DFT results

| Formula | Space group | System | Theory | Elastic tensor component C13 [GPa] | Elastic tensor component C33 [GPa] | Elastic tensor component C44 [GPa] | Maximum site-projected spin moment [μ_B] | Magnetocrystalline anisotropy energy (MAE, easy axis positive) [meV atom⁻¹] | Magnetocrystalline anisotropy energy density (positive for an easy axis) [MJ/m³] |
|---|---|---|---|---|---|---|---|---|---|
| Fe4InGa | P-3m1 | 1 + 1 superlattice | DFT (LDA) | 113.0 | 273.2 | 62.39 | 2.165 | -0.060 | -0.769 |